Computed values

4H-silicon carbide, beryllium-hydrogen pair (Be_Si–H_i), 4H polytype, charge 0, spin 1/2, on the quasi-cubic site of Si, about C1 symmetry, nucleus: C with 1 Be at 1.78 Å and 3 Si at 1.85 to 1.87 Å, 3.14 Å from the atom with the most spin by DFT-HSE06 → isotropic ¹³C hyperfine coupling constant 12.6 MHz, ¹³C anisotropic hyperfine parameter b (A∥ = a + 2b) 12.7 MHz, spin-up minus spin-down electron count in the atom's Voronoi cell 0.117 electrons, s-orbital spin population in the atom's PAW sphere 0.004 electrons, p-orbital spin population in the atom's PAW sphere 0.071 electrons
C in Fd-3m, As on C's site next to interstitial C, charge 0, spin 1/2, about Cs symmetry, nucleus: C with 3 C at 1.40 to 1.45 Å and 1 As at 1.81 Å, 1.4 Å from the atom with the most spin by r²SCAN on HSE06 geometries (remark: its atoms moved far from the named sites; in a test radical the isotropic part was over 25% off the all-electron value) → isotropic ¹³C hyperfine coupling constant -31.0 MHz, ¹³C anisotropic hyperfine parameter b (A∥ = a + 2b) -1.22 MHz